Relaxed structures from a DFT study of the aqueous equilibrium [Sc(C6H5O2)(H2O)6]²⁺ ⇌ [Sc(C6H4O2)(H2O)4]⁺ + 2 H2O + H⁺; ligand, in any protonation state: catecholate

They can include metastable forms and fragments. Learned potentials proposed many of the starting structures.

A dissolved species (6 C, 17 H, 8 O and 1 Sc atoms, charge +2, singlet), relaxed in B3LYP-D4 in a continuum of water:
32
pbc="F F F"
Sc 0.478 0.78 1.253
O 0.582 -0.171 -0.41
C 0.193 -0.844 -1.494
C 1.133 -1.339 -2.413
C 0.732 -2.044 -3.551
C -0.627 -2.269 -3.793
C -1.58 -1.784 -2.889
C -1.178 -1.081 -1.754
O -2.093 -0.592 -0.843
H 2.191 -1.155 -2.211
H 1.485 -2.418 -4.249
H -0.952 -2.819 -4.679
H -2.648 -1.948 -3.058
O -0.06 1.839 3.121
O 2.731 1.009 1.244
O -1.384 1.783 0.418
O 1 2.867 0.638
O -1.179 -0.682 1.781
O 1.279 -0.715 2.706
H -2.999 -0.805 -1.12
H -0.512 2.698 3.095
H -0.425 1.36 3.882
H 3.137 1.574 1.921
H 3.252 0.189 1.24
H -2.041 2.078 1.068
H -1.839 1.121 -0.146
H 1.856 3.042 0.215
H 0.324 3.305 0.094
H -1.82 -0.384 2.447
H -1.695 -0.851 0.964
H 0.643 -1.243 3.215
H 2.012 -0.502 3.306

A dissolved species (6 C, 15 H, 7 O and 1 Sc atoms, charge +2, singlet), relaxed in B3LYP-D4 in a continuum of water:
29
pbc="F F F"
Sc 0.916 -0.52 -1.33
O -0.703 -0.152 -0.381
C -1.425 0.24 0.675
C -2.828 0.193 0.648
C -3.585 0.605 1.748
C -2.948 1.072 2.901
C -1.55 1.123 2.949
C -0.795 0.713 1.851
O 0.585 0.749 1.864
H -3.311 -0.176 -0.26
H -4.676 0.559 1.701
H -3.53 1.397 3.767
H -1.031 1.485 3.841
O 0.529 0.442 -3.234
O 2.933 -0.971 -2.096
O 1.694 -1.401 0.504
O 0.298 -2.385 -2.214
O 1.663 1.413 -0.635
H -0.514 -2.859 -1.967
H 2.604 1.635 -0.72
H 3.693 -1.114 -1.509
H 0.615 -0.028 -4.08
H 2.636 -1.612 0.607
H 0.904 -3.034 -2.607
H 0.763 1.37 -3.402
H 3.277 -0.532 -2.891
H 1.43 1.499 0.315
H 0.908 1.091 2.713
H 1.449 -0.801 1.244

A dissolved species (6 C, 19 H, 9 O and 1 Sc atoms, charge +2, singlet), relaxed in B3LYP-D4 in a continuum of water:
35
pbc="F F F"
Sc -0.158 -1.025 -0.94
O -0.116 0.913 -0.505
C -0.116 1.722 0.554
C -1.23 2.518 0.876
C -1.211 3.384 1.975
C -0.074 3.47 2.781
C 1.046 2.681 2.484
C 1.025 1.82 1.39
O 2.099 1.011 1.075
H -2.111 2.451 0.231
H -2.091 3.994 2.198
H -0.048 4.144 3.641
H 1.946 2.728 3.104
O -1.842 -0.811 0.614
O 2.07 -0.475 -1.345
O -2.094 -1.321 -2.016
O -0.007 -0.129 -3.076
O 0.679 -2.641 -2.331
O -0.866 -3.141 -0.184
O 0.964 -1.513 0.934
H -2.092 -1.749 -2.887
H 0.857 0.305 -3.162
H -1.984 -1.6 1.159
H 1.314 -2.381 -3.018
H -1.343 -3.675 -0.84
H 2.726 -1.187 -1.286
H 0.427 -1.775 1.698
H 2.859 1.21 1.646
H 1.494 -0.738 1.222
H -0.181 -3.728 0.175
H -1.797 -0.057 1.225
H 1.032 -3.453 -1.936
H -2.839 -1.701 -1.524
H 2.326 0.185 -0.67
H -0.663 0.562 -3.263

A dissolved species (6 C, 17 H, 8 O and 1 Sc atoms, charge +2, singlet), relaxed in B3LYP-D4 in a continuum of water:
32
pbc="F F F"
Sc 1.376 -0.597 0.404
O -0.406 0.091 0.606
C -1.589 0.617 0.283
C -2.587 0.797 1.256
C -3.829 1.347 0.927
C -4.098 1.73 -0.39
C -3.118 1.56 -1.374
C -1.878 1.013 -1.045
O -0.89 0.835 -1.992
H -2.362 0.492 2.281
H -4.586 1.475 1.705
H -5.066 2.16 -0.659
H -3.306 1.853 -2.411
O 1.065 -2.798 0.618
O 2.718 0.901 1.388
O 3.35 -1.332 -0.296
O 1.688 1.14 -1.019
O 1.366 -0.974 2.632
O 0.643 -1.44 -1.575
H -1.191 1.145 -2.863
H 0.846 -3.237 1.455
H 0.534 -3.223 -0.075
H 3.242 1.49 0.822
H 3.277 0.677 2.149
H 4.049 -0.713 -0.559
H 3.416 -2.093 -0.896
H 0.853 1.268 -1.519
H 2.388 1.036 -1.684
H 0.605 -1.456 2.996
H 2.151 -1.367 3.048
H 1.318 -1.606 -2.252
H 0.02 -0.79 -1.964

A dissolved species (6 C, 15 H, 7 O and 1 Sc atoms, charge +2, singlet), relaxed in B3LYP-D4 in a continuum of water:
29
pbc="F F F"
Sc 0.917 -0.515 -1.333
O -0.703 -0.14 -0.389
C -1.427 0.245 0.668
C -2.83 0.203 0.635
C -3.59 0.606 1.737
C -2.955 1.062 2.896
C -1.557 1.111 2.948
C -0.8 0.708 1.849
O 0.58 0.741 1.866
H -3.311 -0.156 -0.278
H -4.681 0.563 1.687
H -3.54 1.38 3.763
H -1.04 1.464 3.844
O 0.529 0.438 -3.242
O 2.927 -0.973 -2.109
O 1.693 -1.399 0.501
O 0.306 -2.393 -2.199
O 1.67 1.413 -0.628
H -0.496 -2.874 -1.935
H 2.611 1.635 -0.714
H 3.69 -1.13 -1.528
H 0.784 0.031 -4.086
H 2.635 -1.608 0.604
H 0.923 -3.044 -2.573
H 0.61 1.4 -3.358
H 3.27 -0.541 -2.908
H 1.438 1.498 0.322
H 0.902 1.077 2.719
H 1.445 -0.8 1.241

A dissolved species with 12 outer waters (6 C, 39 H, 19 O and 1 Sc atoms, charge +2, singlet), relaxed in B3LYP-D4 in a continuum of water:
65
pbc="F F F"
Sc -0.601 -0.38 -0.215
O -1.963 0.546 0.81
C -2.426 1.213 1.869
C -3.788 1.544 1.972
C -4.285 2.243 3.077
C -3.42 2.625 4.106
C -2.059 2.306 4.024
C -1.56 1.609 2.922
O -0.23 1.28 2.809
H -4.451 1.237 1.159
H -5.349 2.486 3.13
H -3.796 3.171 4.975
H -1.371 2.598 4.821
O -1.131 0.257 -2.18
O 1.213 -1.263 -1.136
O 0.164 -1.244 1.657
O -1.696 -2.198 -0.436
O 0.663 1.365 0.246
H -2.475 -2.226 -1.062
H 1.649 1.411 0.118
H 1.813 -1.695 -0.474
H -1.314 -0.435 -2.869
H 1.067 -1.647 1.604
H -1.239 -3.076 -0.514
H -0.552 0.949 -2.627
H 1.777 -0.64 -1.676
H 0.489 1.532 1.203
H 0.313 1.616 3.575
H 0.182 -0.526 2.324
O 2.663 0.507 -2.511
H 3.065 0.988 -1.744
H 3.396 0.214 -3.072
O -1.576 -1.733 -3.956
H -1.553 -1.554 -4.908
H -0.808 -2.326 -3.758
O 1.843 -5.037 0.702
H 1.005 -4.938 0.187
H 1.58 -5.452 1.538
O 0.509 -3.194 -2.987
H 0.854 -2.499 -2.376
H 1.261 -3.473 -3.531
O 1.349 2.12 4.794
H 1.844 1.384 5.19
H 2.032 2.73 4.473
O 2.969 4.433 -0.648
H 1.996 4.352 -0.796
H 3.063 5.01 0.125
O 3.271 1.784 -0.227
H 3.289 2.775 -0.309
H 3.976 1.537 0.39
O 2.465 -2.436 0.939
H 2.326 -3.422 0.909
H 3.375 -2.284 1.233
O 0.341 3.763 -1.137
H -0.449 4.294 -0.952
H 0.279 2.969 -0.558
O -3.65 -2.214 -2.244
H -3.031 -2.123 -3.006
H -4.085 -3.072 -2.363
O -0.402 -4.543 -0.818
H -0.058 -4.254 -1.7
H -0.991 -5.293 -0.993
O 0.472 2.02 -3.312
H 0.434 2.753 -2.658
H 1.322 1.559 -3.125

A dissolved species with 12 outer waters (6 C, 41 H, 20 O and 1 Sc atoms, charge +2, singlet), relaxed in B3LYP-D4 in a continuum of water:
68
pbc="F F F"
Sc 0.71 0.744 -0.276
O 0.922 -0.416 -1.82
C 0.641 -1.403 -2.666
C 1.663 -2.093 -3.343
C 1.371 -3.14 -4.226
C 0.044 -3.513 -4.45
C -0.99 -2.835 -3.79
C -0.703 -1.791 -2.91
O -1.686 -1.105 -2.242
H 2.696 -1.781 -3.167
H 2.185 -3.659 -4.738
H -0.197 -4.328 -5.136
H -2.033 -3.115 -3.957
O 0.293 1.877 1.554
O 2.928 1.071 -0.321
O -1.16 1.494 -1.329
O 1.138 2.766 -1.097
O -0.978 -0.689 0.371
O 1.558 -0.697 1.233
H -2.604 -1.39 -2.507
H -0.298 2.687 1.484
H 0.005 1.372 2.356
H 3.183 1.652 0.431
H 3.534 0.286 -0.266
H -1.923 1.786 -0.77
H -1.485 0.713 -1.823
H 2.001 3.169 -0.923
H 0.488 3.507 -1.178
H -1.702 -0.276 0.91
H -1.393 -0.989 -0.468
H 0.94 -1.118 1.858
H 2.375 -0.483 1.756
O -4.197 -1.742 -2.88
H -4.756 -0.948 -2.895
H -4.614 -2.322 -2.222
O -3.221 2.251 0.296
H -4.122 2.428 -0.012
H -3.281 1.518 0.957
O -1.321 3.964 1.3
H -1.025 4.415 0.481
H -2.116 3.463 1.008
O -0.586 0.432 3.681
H -0.446 -0.532 3.584
H -0.394 0.649 4.605
O 3.809 -0.069 2.598
H 3.663 0.905 2.598
H 3.865 -0.336 3.528
O -3.316 -2.193 3.213
H -3.757 -2.888 2.701
H -2.355 -2.356 3.089
O 4.631 -1.022 0.039
H 4.574 -0.852 1.001
H 4.028 -1.786 -0.106
O 3.007 2.492 2.047
H 3.246 3.4 2.284
H 2.026 2.458 2.008
O -2.863 0.292 2.097
H -3.231 -0.563 2.423
H -2.187 0.528 2.769
O -0.563 4.879 -1.244
H -0.142 5.731 -1.439
H -1.295 4.803 -1.878
O 2.552 -2.913 -0.198
H 2.065 -2.18 0.238
H 2.218 -2.923 -1.11
O -0.537 -2.212 2.612
H -0.125 -3.09 2.592
H -0.758 -1.986 1.682

A dissolved species with 12 outer waters (6 C, 43 H, 21 O and 1 Sc atoms, charge +2, singlet), relaxed in B3LYP-D4 in a continuum of water:
71
pbc="F F F"
Sc -0.593 -0.443 -0.56
O -0.311 1.492 -0.149
C -0.424 2.296 0.919
C -1.581 3.064 1.134
C -1.694 3.902 2.25
C -0.646 3.984 3.17
C 0.514 3.223 2.974
C 0.627 2.385 1.864
O 1.736 1.609 1.637
H -2.389 2.993 0.401
H -2.603 4.491 2.394
H -0.723 4.635 4.043
H 1.339 3.274 3.688
O -2.011 -0.3 1.295
O 3.075 1.932 -0.795
O -2.683 -0.359 -1.284
O -0.534 0.164 -2.738
O 1.39 -1.127 -1.307
O -0.967 -2.574 -0.507
O 0.757 -0.888 1.246
H -2.868 -0.612 -2.22
H 0.274 -0.064 -3.264
H -1.681 -0.768 2.108
H 1.651 -0.998 -2.248
H -1.757 -3.047 -0.136
H 3.948 2.257 -0.53
H 0.268 -1.144 2.065
H 2.418 1.7 2.362
H 1.219 -0.04 1.456
H -0.188 -3.177 -0.456
H -2.123 0.629 1.561
H 1.593 -2.066 -1.086
H -3.412 -0.723 -0.738
H 2.573 1.839 0.045
H -0.643 1.151 -2.828
O 1.764 -0.563 -3.935
H 2.26 0.218 -4.307
H 1.713 -1.224 -4.641
O 1.474 -3.76 -0.516
H 1.995 -3.668 0.32
H 1.84 -4.513 -1.002
O 2.961 1.655 -4.858
H 3.93 1.636 -4.813
H 2.683 2.32 -4.179
O -0.862 -1.689 3.255
H -1.154 -2.641 3.206
H -0.869 -1.43 4.188
O -2.801 -0.882 -3.965
H -2.718 -1.822 -4.188
H -1.881 -0.57 -3.824
O -3.103 -3.789 0.576
H -3.75 -3.042 0.609
H -3.533 -4.504 0.083
O 2.702 -2.867 1.718
H 2.468 -3.252 2.577
H 2.081 -2.114 1.601
O 2.042 3.305 -2.882
H 2.351 4.223 -2.859
H 2.414 2.873 -2.067
O -0.67 2.832 -2.528
H 0.258 3.095 -2.729
H -0.618 2.529 -1.593
O -4.411 -1.422 0.615
H -5.273 -1.114 0.933
H -3.728 -0.956 1.146
O -1.73 -4.203 2.93
H -2.249 -4.135 2.094
H -1.012 -4.824 2.732
O 3.592 1.723 3.533
H 4.402 1.258 3.266
H 3.882 2.627 3.736

A dissolved species with 12 outer waters (6 C, 43 H, 21 O and 1 Sc atoms, charge +2, singlet), relaxed in B3LYP-D4 in a continuum of water:
71
pbc="F F F"
Sc 0.664 0.123 -0.14
O 0.106 -0.532 -1.928
C -0.261 -1.603 -2.627
C 0.678 -2.384 -3.326
C 0.285 -3.515 -4.051
C -1.062 -3.885 -4.096
C -2.016 -3.115 -3.417
C -1.624 -1.99 -2.692
O -2.524 -1.215 -1.999
H 1.728 -2.087 -3.277
H 1.038 -4.106 -4.578
H -1.378 -4.766 -4.659
H -3.074 -3.388 -3.446
O -0.33 1.994 0.661
O 2.764 0.591 0.387
O -2.806 1.58 -1.799
O 1.32 1.762 -1.507
O -1.375 -0.726 0.376
O 0.738 -0.199 2.081
H -3.441 -1.611 -1.989
H -0.475 2.701 0.012
H -1.193 1.849 1.136
H 3.103 1.48 0.104
H 3.046 0.518 1.331
H -2.697 1.668 -0.839
H -2.679 0.622 -1.968
H 1.931 2.46 -1.176
H 0.617 2.195 -2.062
H -1.915 -0.129 0.953
H -1.891 -0.853 -0.458
H 0.227 -0.857 2.615
H 0.868 0.587 2.64
O 1.511 -1.906 0.009
H 0.984 -2.733 -0.19
H 1.997 -2.09 0.827
O -1.722 -3.219 1.447
H -2.657 -3.475 1.431
H -1.68 -2.321 1.033
O 3.598 0.947 2.969
H 2.829 1.529 3.138
H 3.51 0.226 3.612
O 1.235 2.543 2.922
H 0.667 2.861 3.64
H 0.668 2.53 2.118
O 3.342 3.118 -0.358
H 4.165 3.371 -0.839
H 3.298 3.666 0.464
O 0.121 -4.153 -0.367
H -0.269 -4.183 -1.255
H -0.632 -3.967 0.242
O 3.11 4.411 2.042
H 2.691 5.284 2.001
H 2.428 3.818 2.435
O -2.518 1.164 1.923
H -3.424 1.49 1.816
H -2.409 0.9 2.879
O -5.001 -2.175 -1.913
H -5.567 -1.643 -1.33
H -5.043 -3.072 -1.546
O -0.649 -1.96 3.61
H -0.137 -2.522 4.212
H -1.081 -2.565 2.959
O -0.668 2.813 -2.967
H -1.474 2.41 -2.554
H -0.783 3.771 -2.87
O -2.005 0.298 4.407
H -1.571 -0.567 4.214
H -2.777 0.083 4.952
O 5.618 3.726 -1.791
H 6.401 3.901 -1.245
H 5.522 4.522 -2.338
